formula	functional	remark	result
CdZnTe<sub>2</sub>(001) with a Ti<sub>2</sub>Ga overlayer	r2SCAN with HSE06 band edges	this method failed its lab check	Schottky barrier height for electrons 0.69 eV; Schottky barrier height for holes 0.79 eV
orthorhombic SrSn(010)/hexagonal WSe<sub>2</sub>(0001) contact	r2SCAN+rVV10 with HSE06 band edges	this method failed a lab check: a barrier's change between two metals on one substrate	Schottky barrier height for electrons 0.34 eV; Schottky barrier height for holes 1.07 eV
NbO on AlN(0001)	r2SCAN with HSE06 band edges	this method failed its lab check	Schottky barrier height for electrons 2.10 eV; Schottky barrier height for holes 3.50 eV
P4/mmm FePt(001) on P42/mnm MnF2(100)	r2SCAN+rVV10 with HSE06 band edges	this method failed a lab check: a barrier's change between two metals on one substrate	Schottky barrier height for electrons 2.08 eV; Schottky barrier height for holes 2.74 eV
Si(111) with a Sc<sub>3</sub>Si<sub>5</sub> overlayer, with segregated In	r2SCAN with HSE06 band edges	this method failed its lab check	Schottky barrier height for electrons 0.38 eV; Schottky barrier height for holes 0.74 eV
Si(111) with a Ca<sub>5</sub>Si<sub>3</sub> overlayer, with segregated Ga	r2SCAN with HSE06 band edges	this method failed its lab check	Schottky barrier height for electrons 0.74 eV; Schottky barrier height for holes 0.38 eV
SiGe(110) with a TiCo<sub>3</sub> overlayer	r2SCAN with HSE06 band edges	this method failed its lab check	Schottky barrier height for electrons 0.63 eV; Schottky barrier height for holes 0.40 eV
Fm-3m NdSe(100) on P-1 HfZrO4(101) [baddeleyite (-101)]	r2SCAN+rVV10 with HSE06 band edges	this method failed a lab check: a barrier's change between two metals on one substrate; 4f levels left out	Schottky barrier height for electrons 0.95 eV; Schottky barrier height for holes 4.42 eV
Ni(001) deposited on Mg-terminated KMgF<sub>3</sub>(001) (cubic perovskite type)	r2SCAN+rVV10 with HSE06 band edges	-	Schottky barrier height for electrons 4.45 eV
GaP(001) with a PdSn<sub>4</sub> overlayer	r2SCAN with HSE06 band edges	this method failed its lab check	Schottky barrier height for electrons 1.23 eV; Schottky barrier height for holes 1.00 eV
trigonal NiTe<sub>2</sub>(0001)/TiO<sub>2</sub>(101) (I4<sub>1</sub>/amd) contact	r2SCAN+rVV10 with HSE06 band edges	this method failed a lab check: a barrier's change between two metals on one substrate	Schottky barrier height for electrons 0.26 eV; Schottky barrier height for holes 3.33 eV
amorphous Ga0.6Ta0.4O1.16N0.5 on GaN	r2SCAN with hybrid band edges	a learned potential made the glass; this method failed a lab check: barrier for electrons	conduction band offset (insulator relative to the semiconductor) 1.044 eV
Re(0001) deposited on MgTiO<sub>3</sub>(10−14) (ilmenite type)	r2SCAN+rVV10 with HSE06 band edges	-	Schottky barrier height for electrons 1.11 eV
Rh(001) on NaF(001) (rock salt structure)	r2SCAN+rVV10 with HSE06 band edges	-	Schottky barrier height for electrons 4.37 eV
TiSi on InGaP2(110)	r2SCAN with HSE06 band edges	this method failed a lab check: a barrier's change between two contacts on one III–V crystal; this method failed a lab check: a barrier's change between two nitrides or other such compounds on Si or Ge	Schottky barrier height for electrons 0.89 eV; Schottky barrier height for holes 0.84 eV
3C-SiC(001) with an IrGa overlayer	r2SCAN with HSE06 band edges	this method failed its lab check	Schottky barrier height for electrons 0.90 eV; Schottky barrier height for holes 1.32 eV
SiGe(110) with a WGe<sub>2</sub> overlayer	r2SCAN with HSE06 band edges	-	Schottky barrier height for electrons 0.73 eV; Schottky barrier height for holes 0.31 eV
trigonal PtSe<sub>2</sub>(0001)/SiO<sub>2</sub>(101) (P4<sub>1</sub>2<sub>1</sub>2) contact	r2SCAN+rVV10 with HSE06 band edges	this method failed a lab check: a barrier's change between two metals on one substrate	Schottky barrier height for electrons 3.30 eV; Schottky barrier height for holes 4.25 eV
rhombohedral Ni<sub>3</sub>S<sub>2</sub>(21-31)/rhombohedral Te<sub>4</sub>O<sub>9</sub>(0001) contact	r2SCAN+rVV10 with HSE06 band edges	this method failed a lab check: a barrier's change between two metals on one substrate	Schottky barrier height for electrons 1.37 eV; Schottky barrier height for holes 2.25 eV
diamond(110) with a ZrIr<sub>2</sub> overlayer	r2SCAN with HSE06 band edges	this method failed its lab check	Schottky barrier height for electrons 4.18 eV; Schottky barrier height for holes 1.11 eV
β-WP<sub>2</sub>(021)/tetragonal La<sub>2</sub>Pd<sub>2</sub>O<sub>5</sub>(111) contact	r2SCAN+rVV10 with HSE06 band edges	this method failed a lab check: a barrier's change between two metals on one substrate	Schottky barrier height for electrons 1.91 eV; Schottky barrier height for holes 0.95 eV
AlB2-type YbSi<sub>2</sub>(11-20)/rhombohedral RbLuSe<sub>2</sub>(0001) contact	r2SCAN+rVV10 with HSE06 band edges	this method failed a lab check: a barrier's change between two metals on one substrate	Schottky barrier height for electrons 2.64 eV; Schottky barrier height for holes 0.02 eV
ML Sb<sub>2</sub>Te<sub>3</sub> contacted by Cu(111)	r2SCAN+rVV10 with HSE06 band edges	this method failed a lab check: a barrier's change between two contacts, against spectra	Schottky barrier height for electrons -0.315 eV; Schottky barrier height for holes 1.049 eV
B2 HoMg(111)/rhombohedral Al<sub>2</sub>O<sub>3</sub>(0001) contact	r2SCAN+rVV10 with HSE06 band edges	this method failed a lab check: a barrier's change between two metals on one substrate; 4f levels left out	Schottky barrier height for electrons 2.66 eV; Schottky barrier height for holes 5.53 eV